Calculated properties

When Ba3SrZn2Bi2Sb2 in Pm is calculated with r²SCAN, the first-shell ⟨d⟩ at the Bi site is 2.691 Å.